Computed values

| compound | space group | case | theory | remark | result |
|---|---|---|---|---|---|
| ilmenite-type zinc metatitanate | R-3, No. 148 | electrons in the conduction band | PBEsol on HSE06 bands | At their thermal speed the carriers would travel less than 0.5 nm between collisions, so transport in bands, which the calculation assumes, doesn't hold | density of states mass of all valleys at 300 K 13 m_e; effective density of states at 300 K 120 ×10¹⁹ per cm³; modelled Seebeck coefficient at 1e18 per cm3 at 300 K -750 μV/K; modelled highest power factor at 300 K 12 μW/(cm K²); electronic permittivity 4.90; static permittivity 25.9 |
| monoclinic Co(AsF3)2(AsF6)2 | P21/c, No. 14 | - | r2SCAN+U+rVV10 and HSE06 | - | electronic permittivity 2.13; ionic permittivity 2.46; refractive index 1.46; birefringence 0.006; reflectance below the gap 0.035; electronic polarisability 20.1 Å³ per formula unit |
| olivine Mn2GeS4 | - | - | r2SCAN | - | rms displacement along one axis at 298 K (Mn) 0.114 Å; rms displacement along one axis at 298 K (Ge) 0.089 Å; rms displacement along one axis at 298 K (S) 0.097 Å |
| B2 NiGa | Pm-3m | - | r2SCAN | - | highest phonon energy 31 meV |
| orthorhombic CuAlSnS4 | Imma, No. 74 | temperature: 300 K | r2SCAN | - | frequency below which heat is carried (50%) 45 cm-1; frequency below which heat is carried (90%) 123 cm-1 |
| rhombohedral K2Hf3OF12 | R-3m, No. 166 | temperature: 300 K | r2SCAN | - | lattice thermal conductivity (a) 2.0 W/(m K); lattice thermal conductivity (b) 2.0 W/(m K); lattice thermal conductivity (c) 0.75 W/(m K) |
| AgVAsO6 | C2/c | at 600 K | r2SCAN | - | median speed (heat carriers along the best direction) 2.3 km/s; median lifetime (heat carriers along the best direction) 4.5 ps |
| monoclinic barium diselenide | C2/c, No. 15 | electrons in the conduction band | r2SCAN + SOC | The undoped crystal's own electrons and holes change the coefficient by 10 μV/K or more up to 10¹⁸ per cm³ at 900 K, and the second set's often at heavier doping and lower temperature too. Those values hang on the gap, and on giving electrons and holes the same relaxation time. r2SCAN usually makes a gap too narrow. HSE06 gives these bands a gap of 1.58 eV | highest power factor over relaxation time (300 K) 86 ×10¹⁰ W/(m K² s); highest power factor over relaxation time (600 K) 140 ×10¹⁰ W/(m K² s); highest power factor over relaxation time (900 K) 170 ×10¹⁰ W/(m K² s) |
| Mg2SnS4 | Pnma | - | r2SCAN | - | highest polar longitudinal frequency 421 cm-1 |
| SrCaTi2O6 | Pmc21 | - | r2SCAN | signs depend on the cell's orientation | piezoelectric strain coefficient (d15) 58.3 pC/N; piezoelectric strain coefficient (d24) 103 pC/N; piezoelectric strain coefficient (d31) -10.3 pC/N; piezoelectric strain coefficient (d32) 12.8 pC/N; piezoelectric strain coefficient (d33) 24.6 pC/N |
| tetragonal Ba2ZnF6 | I4/mmm, No. 139 | electrons in the conduction band | HSE06 + SOC | - | Seebeck coefficient at 300 K (doping 1e+18 per cm³) -420 μV/K; Seebeck coefficient at 300 K (doping 1e+19 per cm³) -228 μV/K; Seebeck coefficient at 300 K (doping 1e+20 per cm³) -77 μV/K |
| VS | P63/mmc | - | r2SCAN | - | nearest neighbours (V–S) 2.50 Å |